Si:P (10 nm, 4×10²⁰ cm⁻³) on Si:B (1×10¹⁸ cm⁻³) annealed for 0.002 s at 1250 °C with 4× interstitials; PBEsol; resistance per square 375 Ω/sq; active surface doping concentration 33.6 10¹⁹ cm⁻³
29 nm P-doped Si (3×10¹⁹ cm⁻³) on Ga-doped Si (3×10¹⁷ cm⁻³), annealed at 1250 °C for 0.21 s; PBEsol; resistance per square 835 Ω/sq; active surface doping concentration 2.94 10¹⁹ cm⁻³